formula, symmetry, functional, remark, enthalpy of formation [eV per atom]
Al2S2Se, "C2/m, #12", r2SCAN+D3(BJ), -, -1.17
Si2CGe, "P-4m2, #115", DFT (LDA), doubtful: it includes the strain energy of another functional's geometry, 0.26
Rb2CdO2, I4/mmm, DFT (r2SCAN), -, -1.21
Al3B2NAs4, R3m, MACE-MPA-0 (machine-learned potential), -, -0.17
Ti6IrSb, "Pm-3, #200", DFT (r2SCAN), -, -0.52
YAgS2, "P212121, #19", DFT (PBEsol), -, -1.38
VRe, "Pm-3m, #221", PBEsol+SOC, -, -0.34
Be2Cd3STe4, "Imm2, #44", SCAN, doubtful: it includes the strain energy of another functional's geometry, -0.52
SrCaHg2Sn2, "P3m1, #156", hybrid DFT (HSE06), -, -0.59
Ti4N2AsSb, "P-6m2, #187", DFT (PBEsol), -, -1.31
Ge4TeSe7, "P3m1, #156", DFT (LDA), -, -0.11
NaLi2F3, Immm, DFT (PBEsol), -, -2.83
Ga3Al2N4As, "Cm, #8", DFT (r2SCAN), -, -0.77
HfTiCoNi, Amm2, RPA@r2SCAN, -, -0.31
AgSnF3, "P1, #1", DFT (PBEsol), -, -1.74
Y3InSc4Te4, "I4mm, #107", DFT (r2SCAN), -, -0.84
SnGeSi2O8, C2/m, DFT (PBEsol), -, -2.21
AlPS2TeSe, P1, SCAN+rVV10, -, -0.48
VAl, "Cmmm, #65", r2SCAN-L, -, -0.28
TiCuAl, "P63/mmc, #194", DFT (PBEsol), -, -0.31
Mo3AsP2, "P-62c, #190", SCAN+rVV10, -, -0.51
IrAl7, "Cmmm, #65", PET-MAD-S 1.6 (machine-learned potential), -, -0.25
MoSiSb, "I4mm, #107", DFT (LDA), -, 0.00
RhCu, "I41/amd, #141", DFT (PBEsol), -, 0.09